Simulation summary

Within hybrid DFT (HSE06), the complex formed by a Ge-for-Ga substitution and a F interstitial in GaN (charge +1, spin 1/2, about C1 symmetry, nucleus: Ge with 4 N at 1.89 to 1.91 Å, part of the defect, 4.11 Å from the atom with the most spin) (remark: this charge is never the stable one; the isotropic part lacks core polarization) is found to have an isotropic ⁷³Ge hyperfine coupling a of 0.18 MHz and an axial ⁷³Ge hyperfine coupling b (A∥ = a + 2b) of -0.06 MHz. Within RPBE//rev-vdW-DF2, the reaction HCHO* → CH2* + O* on Si/Ti-terminated C54-TiSi2(131) (axes a < b < c) (remark: not checked against measurements) is found to have a reaction energy (each species adsorbed separately) of -1.34 eV. The band of the C-O stretch of CO bonded to Ru (the lower in wavenumber of 2 such; one mode per cell) at the reacting site after the step O-Ru(C5H5)(CO)2* + H2O → O-Ru(OH)(CO)2* + CpH (earlier: RuCpEt(CO)2 binds at O-H and loses Et as C2H6) on (101) surface of α-cristobalite SiO2 with 4.9 Q³ silanols/nm² (1.6 nm² cell) was studied in DFT (PBEsol) (remark: not checked against measurements; the product may have lower forms), where its infrared intensity (per cell, field normal to the surface) equals 95 km/mol. The band of the scissor of CH2 bonded to C and Si (one mode per cell) at the reacting site after the step Si-H* + Si(nPr)Cl3 → Si-Si(nPr)Cl2* + HCl on H-passivated Si(100)-2×1 surface made up of H–Si–Si–H dimers (1.2 nm² cell) was studied in DFT (PBEsol) (remark: not checked against measurements; the product may have lower forms), where its infrared intensity (per cell, field normal to the surface) equals 1.0 km/mol. F at an O vacancy near the interface of SiO2 with Si-strained Si0.75Ge0.25(001) (5.6 Å into the amorphous SiO2 from interface 1) was studied in hybrid DFT (HSE06) (remark: one site in one model; not checked against measurements), where its binding energy (positive if bound) relative to interstitial F 5.3 Å into the amorphous SiO2 (Fermi level at the VBM of Si0.75Ge0.25) equals 2.34 eV, its binding energy (positive if bound) relative to interstitial F 5.3 Å into the amorphous SiO2 (Fermi level at mid-gap of Si0.75Ge0.25) equals 1.42 eV and its binding energy (positive if bound) relative to interstitial F 5.3 Å into the amorphous SiO2 (Fermi level at the CBM of Si0.75Ge0.25) equals 0.66 eV. Within hybrid DFT (HSE06), the complex formed by a Hf-for-In substitution and a Li-for-Zn substitution in InGaZnO4 (#10) (Ga and Zn ordered in rows, charge +1, spin 1/2, on the In site with 6 O at a mean 2.19 Å, about C1 symmetry, nucleus: Ga with 5 O at 1.86 to 2.11 Å, 1.97 Å from the atom with the most spin, the higher in isotropic coupling's size of 2 such) (remark: the isotropic part lacks core polarization) is found to have a principal ⁶⁹Ga hyperfine value (smallest in size) of -64.2 MHz, a principal ⁶⁹Ga hyperfine value (middle in size) of -66.0 MHz and a principal ⁶⁹Ga hyperfine value (largest in size) of -68.2 MHz. Within hybrid DFT (HSE06), a Rh-for-Si substitution in beta-Si3N4 (#176) (charge 0, spin 1/2, about Cs symmetry, nucleus: Si with 4 N at 1.71 to 1.75 Å, 2.96 Å from the atom with the most spin, mean of 2 alike) (remark: the isotropic part lacks core polarization) is found to have an isotropic ²⁹Si hyperfine coupling a of -7.50 MHz and an axial ²⁹Si hyperfine coupling b (A∥ = a + 2b) of -0.90 MHz. Within r2SCAN on r2SCAN+rVV10 geometries, a P atom (bonded to 3 O and C) of intact adsorbed BuPO3H2 on (0001) face of ruthenium with 25% of its hcp hollows filled by oxygen in a 2×2 superstructure (coverage 0.57 per nm²) is found to have a Bader charge of P (ground state) of 3.44 e, a Bader charge of P (with the core hole, counting its charge) of 2.78 e and an adsorbate's gain of Bader electrons with the core hole (which overstates the charge transfer) of 0.31. A Ga atom (bonded to 5 O; 3.84 Å from the defect) at an O vacancy (charge +2; the missing O was bonded to 3 In and 1 Ga; nearest metals Ga at 1.8 Å, In at 2.1 Å, In at 2.1 Å, In at 2.6 Å and Ga at 3.8 Å) in amorphous In-Ga oxide (In:Ga = 2:1) was studied in HSE06 on r2SCAN geometries (remark: such values missed their lab check; a learned potential made the glass; includes a lasting rearrangement of the glass), where its quadrupole coupling C_Q of ⁷¹Ga equals 14.2 MHz. Within r2SCAN+rVV10, Zn_4/ML-MoSe2 (ML = monolayer) (lowest flat-lying form) is found to have a shortest Zn-Zn distance within the cluster of 2.59 Å, a shortest distance to a surface Se atom of 2.96 Å, a net Bader charge on the cluster of 0.40 e, a net Hirshfeld spin moment on the cluster of 0.0 μB and an adhesion energy against the free cluster frozen in this shape (positive if bound) of 1.28 eV. Within r2SCAN on HSE06 geometries, Mg on Al's site next to Ti on Al's site in wurtzite AlN (P63mc) (charge +1, spin 1/2, about Cs symmetry, nucleus: Al with 4 N at 1.87 to 1.91 Å, 1.91 Å from the atom with the most spin) is found to have a quadrupole coupling eQVzz/h of ²⁷Al of 4.91 MHz and a net spin on the atom (in its Voronoi cell) of -0.002 electrons. Within PBEsol ΔSCF on r2SCAN+rVV10 geometries, a Cl atom (in Cl3MoO; bonded to Mo, and to Ir of the surface) of reacted MoOCl4 (split into Cl3MoO (on Ir and O) and Cl (on Ir)) on 0.25 ML O(fcc)/Ir(111)-(2×2) (coverage 0.98 per nm²) (remark: not checked against measurements; other products may be lower) is found to have a core-level Cl 2p3/2 binding-energy shift (relative to Cl bonded to Mo in gaseous MoOCl4, after adding the adsorbate-free surface's work function) of -1.86 eV. Within DFT (PBEsol), Hf diffusion along the Cu(111)/N-terminated TiN(111) coincidence interface (matched at 4:3 surface cells, rotated by 30°, TiN strained by -2.4% and -2.4%) (remark: the same calculation in r2SCAN missed its lab check; an idealized interface; may depend on the cell's width) is found to have an activation energy in the easiest direction minus the bulk's of 2.22 eV and an activation energy in the easiest direction minus the bulk's, plus the segregation energy of -0.52 eV. Within PBEsol ΔSCF on r2SCAN+rVV10 geometries, a surface Hf atom (bonded to 5 F and 3 O; 2.0 Å below the adsorbate-free surface's top heavy atom) beside intact adsorbed SiMe3(OMe) on F-terminated m-HfO2(-111) (18.3 F nm⁻²) (coverage 0.76 per nm²) (remark: its lab check passed, but had no case like this; the surface is metastable, as it has a lower form; a bond of the surface opens; less sure for a transition metal in a compound) is found to have a core-level Hf 4f7/2 binding-energy shift (relative to the substrate's own line) of 0.73 eV. A Zr atom (in C6H17N2OZr; bonded to 2 N and O, and to 2 O of the surface) of the adsorbed product of the step O-Zr(NEtMe)3* + H2O → O-Zr(NEtMe)2(OH)* + HNEtMe (earlier: Zr(NEtMe)4 binds at O-H and loses NEtMe as HNEtMe) on hydroxylated hexagonal La2O3(0001), with 10.0 OH per nm² (coverage 0.83 per nm²) was studied in r2SCAN+rVV10 (remark: one of several forms of this termination; the surface is metastable, as it has a lower form; the product may have lower forms), where its shortest bond length Zr-N equals 2.11 Å, its longest bond length Zr-N equals 2.15 Å, its bond length Zr-O equals 2.12 Å, its shortest bond length Zr-O (to the surface) equals 1.91 Å, its longest bond length Zr-O (to the surface) equals 2.19 Å and its height above the adsorbate-free surface's top heavy atom equals 1.3 Å. An O atom (bonded to 1 Ga and 2 Zn; 1.69 Å from the defect) at interstitial H (charge +1; as a hydroxyl; nearest metals Zn at 2.4 Å, Ga at 2.4 Å, Zn at 2.6 Å, In at 2.7 Å and Ga at 2.8 Å) in amorphous In-Ga-Zn oxide (In:Ga:Zn = 1:1:4) was studied in LAK on r2SCAN geometries (remark: such values missed their lab check; a learned potential made the glass; includes a lasting rearrangement of the glass; the sign means little, as η is near 1), where its quadrupole coupling C_Q of ¹⁷O equals -3.19 MHz. Within PBEsol ΔSCF on HSE06 geometries, an As atom (bonded to 1 Ga at 2.41 Å, 1 Al at 2.56 Å and 1 In at 2.69 Å; 4.2 Å from the defect's centre; 0.6 Å into the In0.5Ga0.5As from the interface) at an As dangling bond (backed by one As, one Ga and one In) with S in place of the As (charge -2; 1.0 Å into the In0.5Ga0.5As from the interface) in a stack of Al2O3 on the As-terminated In0.5Ga0.5As(001) surface (remark: atoms' shifts narrowly missed their lab check; one small model of the interface; the alloy is an ordered stand-in; includes a wider rearrangement of the stack) is found to have a core-level As 3d binding-energy shift (relative to the mean line inside the In0.5Ga0.5As without the defect) of -0.91 eV, an initial-state part of the As 3d shift (relative to the mean line inside the In0.5Ga0.5As without the defect) of -0.97 eV and a final-state (screening) part of the As 3d shift (relative to the mean line inside the In0.5Ga0.5As without the defect) of 0.06 eV. an orthorhombic (Pca2_1) HfO2(001) ferroelectric capacitor with Ti-terminated TiN(111) electrodes at zero bias (8 cation planes thick, rock-salt TiN strained to fit the film, abrupt single-domain model, polarization counted from cubic fluorite, with 1 O added for each outermost cation at its top interface, at the top electrode) was studied in LDA on r2SCAN+rVV10 geometries (remark: the same calculation in r2SCAN+rVV10 missed its lab check; includes any change in the interface's bonding), where its change in the electron barrier on polarization switching (pointing away from the electrode minus toward it) equals 0.59 eV. The complex formed by a F-for-O substitution and a N-for-O substitution in zircon (ZrSiO4) (in its lowest form at each charge) was studied in DFT (r2SCAN) (remark: not checked against measurements), where its lowest principal value of the elastic dipole (positive if it expands the crystal) (charge 0) equals 2.0 eV, its middle principal value of the elastic dipole (positive if it expands the crystal) (charge 0) equals 2.8 eV and its highest principal value of the elastic dipole (positive if it expands the crystal) (charge 0) equals 8.8 eV. The etch step *AlF + *O + HF(g) + H2O(g) → *AlF-F + *O-H + H2O(g) (HF splitting its H-F bond over AlF and O, with H2O as the proton's relay) on amorphous Al2O3 with a surface F coverage of 7.2 nm⁻² (at a site with one Al that starts bonded to F at 1.78, O at 1.80, O at 1.88, O at 1.88 and O at 1.88 Å, 1.11 nm² cell) was studied in HSE06-D3(BJ)//r2SCAN+rVV10 (remark: not checked against measurements; a surface atom is also pulled from its site; one patch of a glass that a learned potential made; one site of one small amorphous model; the surface is metastable, as it has a lower form), where its reaction energy (from the separated reactants to the separated products) equals -1.28 eV, its reaction energy (from the separated reactants to the adsorbed products, before desorption) equals -2.16 eV and its desorption energy of the gaseous product equals 0.88 eV. Within HSE06 on r2SCAN geometries, an O atom (bonded to 3 In; to 4 In without the defect; 3.41 Å from the defect) at an O vacancy (charge 0; the missing O was bonded to 1 In and 2 Ga; nearest metals Ga at 1.6 Å, In at 1.7 Å, Ga at 2.8 Å, Ga at 3.2 Å and Ga at 3.6 Å) in amorphous oxide with a metal composition of In:Ga:Zn = 2:3:1 (remark: such values missed their lab check; a learned potential made the glass; includes a lasting rearrangement of the glass) is found to have a quadrupole coupling C_Q of ¹⁷O of 2.11 MHz. Within r2SCAN with semicore states, an In atom (bonded to 5 O at 2.09 to 2.19 Å) in amorphous In-Ga-Zn oxide (In:Ga:Zn = 1:2:1) (defect-free, quenched sample 8) (remark: such values missed their lab check, which had only other elements; a learned potential made the glass) is found to have a quadrupole coupling C_Q of ¹¹⁵In of 262 MHz. The band of the O-H stretch of weakly hydrogen-bonded OH bonded to Si (2 modes per cell) at the reacting site after the step O-H* + HfCl4 → O-HfCl3* + HCl on Si0.5Ge0.5(100) decorated with OH on each dimer's Si atom and H on its Ge atom, zigzag along the row (1.2 nm² cell) was studied in r2SCAN+rVV10 (remark: not checked against measurements; one random arrangement of the alloy; the product may have lower forms), where its infrared intensity (per cell, field normal to the surface) equals 69 km/mol. Within DFT (r2SCAN), a Si dangling bond (backed by three C) with added Cl near the interface of Al2O3 on 4H-SiC(0001) (0.9 Å into the 4H-SiC from interface 1, the Si face, (0001), of 4H-SiC against Al2O3) (remark: one site in one model; the site was built around H, so may be tight; a lower structure may be missing; not checked against measurements) is found to have a binding energy (positive if bound) relative to a free Cl atom (charge 0 before and after) of 2.77 eV, a binding energy (positive if bound) relative to a free Cl atom (Fermi level at the VBM of 4H-SiC) of 1.63 eV, a binding energy (positive if bound) relative to a free Cl atom (Fermi level at mid-gap of 4H-SiC) of 2.77 eV and a binding energy (positive if bound) relative to a free Cl atom (Fermi level at the CBM of 4H-SiC) of 2.29 eV. The complex formed by a Si-on-Hf antisite defect and a Si-on-Hf antisite defect in zircon-type HfSiO4 (charge +3, spin 3/2, about C1 symmetry, nucleus: O with 1 Si at 1.68 Å and 1 Hf at 2.18 Å, 2.82 Å from the atom with the most spin) was studied in r2SCAN on HSE06 geometries, where its quadrupole coupling eQVzz/h of ¹⁷O equals -11.8 MHz and its net spin on the atom (in its Voronoi cell) equals 0.734 electrons. A Zn atom (bonded to 4 O; 3.71 Å from the defect) at an O vacancy with one H 3.2 Å away (charge -1; as H on metal; the missing O was bonded to 4 Zn; the metals nearest to the vacant site are Zn at 1.5 Å, Zn at 1.6 Å, Zn at 2.0 Å, Zn at 2.7 Å and Zn at 3.2 Å) in amorphous In-Zn oxide (In:Zn = 1:3) was studied in HSE06 on r2SCAN geometries (remark: such values missed their lab check; a learned potential made the glass; it may ionize in a larger cell; metals trap two of the electrons, and in HSE06 such forms are almost never as stable as charge +1), where its quadrupole coupling C_Q of ⁶⁷Zn equals -16.3 MHz. the gas-phase ligand exchange Rh(EtCp)(chd) + AlH3 → RhH(chd) + AlH2(EtCp) (chd: 1,3-cyclohexadiene) was studied in r2SCAN-D4//ωB97X-D3(BJ) (remark: not checked against measurements), where its reaction enthalpy at 298 K equals 148.7 kJ/mol. magnesium cluster (n = 5) on a bare TiN(100) substrate (unreacted with the surface) was studied in r2SCAN+rVV10 (remark: this method missed its lab check; a larger cell may hold a lower, longer shape; the flat form may be barely stable, or a saddle), where its energy of the heaped or upright form less the flat-lying form equals 0.45 eV. Within r2SCAN+rVV10, Pca2_1 ZrO2:Sr with 3.12% Sr on the cation sublattice and 1.56% compensating plus 3.12% uncompensated V_O on the O sublattice (stress-free, one quasi-random Zr31SrO61 cell) is found to have a mean Born effective charge of Sr of 2.81 e, a mean Born effective charge of Zr of 5.25 e and a mean Born effective charge of O of -2.71 e. Within DFT (r2SCAN), an In atom (bonded to 5 O; 3.28 Å from the defect) at interstitial H (charge +1; as a hydroxyl; nearest metals Zn at 2.4 Å, In at 2.5 Å, Zn at 2.5 Å, In at 2.9 Å and Zn at 3.1 Å) in amorphous In-Zn oxide (In:Zn = 2:1) (remark: not checked against measurements; a learned potential made the glass; without the cell's charged background, about 0.2 eV higher per unit of positive charge; with the core hole its sign may differ) is found to have an initial-state In 1s binding-energy shift (relative to its element's mean in the defect-free film) of 0.24 eV and an initial-state In 1s binding-energy shift (relative to the same atom without the defect) of 0.12 eV. A free-standing 0.74 nm thick (010) film of Ni2Si (Pnma) (4 atomic layers, 300 K, current along [100]) was studied in RPBE on rescaled r2SCAN geometries (remark: not checked against measurements), where its ballistic conductance per width (Fermi level shifted by -0.2 eV) equals 3.93 G₀/nm, its ballistic conductance per width (Fermi level shifted by -0.1 eV) equals 4.37 G₀/nm, its ballistic conductance per width (Fermi level shifted by +0.1 eV) equals 6.45 G₀/nm and its ballistic conductance per width (Fermi level shifted by +0.2 eV) equals 6.84 G₀/nm. A Zn atom (bonded to 4 O; 2.56 Å from the defect) at an O vacancy (charge +2; the missing O was bonded to 1 Ga and 2 Zn; nearest metals Zn at 2.3 Å, Zn at 2.6 Å, Ga at 2.9 Å, Zn at 3.1 Å and Zn at 3.1 Å) in amorphous Ga-Zn mixed oxide with a molar Ga-to-Zn ratio of 1:2 was studied in HSE06 on r2SCAN geometries (remark: such values missed their lab check; a learned potential made the glass), where its quadrupole coupling C_Q of ⁶⁷Zn equals 17.7 MHz.